DFT results

C5H16CrN2O4 in P-1 by hybrid DFT (HSE06) → calculated band-gap energy 4.7 eV
AmOI in P4/nmm by r²SCAN+rVV10 → minimum americium–oxygen bond distance d_min 2.32 Å, minimum americium–iodine bond distance d_min 3.39 Å
Na2SrPuSe4 in P2/m by r²SCAN+rVV10 shifted to the HSE06 gap → long-wavelength refractive index 2.54, high-frequency dielectric constant 6.43, refractive index at a wavelength of 589 nm 2.35, long-wavelength Δn 0.320, birefringence at 589 nm 0.306, direct-transition absorption onset at α = 1 × 10⁴ cm⁻¹ 1.34 eV
Cu8Al2Si in C2/m by DFT (r2SCAN) → mean Bader atomic volume of copper 12.9 Å^3, mean Bader atomic volume of aluminum 7.5 Å^3, mean Bader atomic volume of silicon 13.4 Å^3
Ba3NpPu2O9 in P-3m1 by r²SCAN+U → Pu 6d orbital occupancy per atom 1.5, centroid of the occupied Pu 6d PDOS (E_VBM = 0) -4.16 eV, Pu 5f orbital occupancy per atom 4.8, centroid of the occupied Pu 5f PDOS (E_VBM = 0) -1.59 eV, O 2p orbital occupancy per atom 4.8, centroid of the occupied O 2p PDOS (E_VBM = 0) -3.35 eV
C15H13FN2S in P-1 by r²SCAN+rVV10 → hole band mass in a direction inclined at 15° to [100] 1.9 mₑ, hole mass along an axis tilted 18° from [101] 3.1 mₑ, effective mass of holes at 7° to the ac-plane normal 18 mₑ
BaMg3In9 in C2/m by DFT (r2SCAN) → width of the photon-energy range with hyperbolic dispersion 0.00 eV, average imaginary part of the interband relative permittivity (800–2500 nm) 69
MgPt9Al2 in P4/mmm by DFT (r2SCAN) → electronic density of states N(EF) with SO coupling 0.75 per eV per atom, spin-orbit-corrected cohesive energy E_coh 5.26 eV atom⁻¹
CoPt12Zn3 in P4/mmm by DFT (r2SCAN) → enthalpy of formation -0.3 eV atom⁻¹
ordered CsBr0.4Cl0.6 in C2/m by r²SCAN+rVV10 → enthalpy of formation -2.2 eV atom⁻¹
V13Fe3 in Amm2 by DFT (r2SCAN) → calculated band-gap energy 0.0 eV
AgV4O10 in P1 by r²SCAN+U shifted to the HSE06 gap → calculated energy difference ΔE (absorption onset minus band gap) 0.09 eV, direct-transition absorption onset at α = 10 × 10⁴ cm⁻¹ 1.71 eV, direct contribution to the absorption coefficient at 589 nm 4.4 per μm, photovoltaic efficiency limit of a 0.5 μm film from direct optical transitions 25.2 %
RbBi3O4I2 in Amm2 by DFT (r2SCAN) → a-axis electron effective mass 0.35 mₑ, b-axis electron effective mass 0.37 mₑ, electron effective mass along [001] 6.1 mₑ
CsHS2O7 in P-1 by DFT (r2SCAN) → H quadrupolar coupling constant CQ (absolute value) 0.162 MHz, highest H NQR frequency 0.127 MHz
BaPuF5 in P4/mmm by r²SCAN+U → mean Bader atomic volume of barium 22.3 Å^3, mean Bader atomic volume of plutonium 17.3 Å^3, mean Bader atomic volume of fluorine 13.3 Å^3
Fe3Mo5N8 in C2/m by DFT (r2SCAN) → volume 10 Å³/atom